Calculated properties

mBJ predicts that tetragonal lanthanum yttrium vanadium oxide LaYV$_{2}$O$_{8}$ [I$\bar{4}$] (biaxially strained by -1% in the (100) plane) has a calculated E$_{g}$ (direct) of 3.618 eV.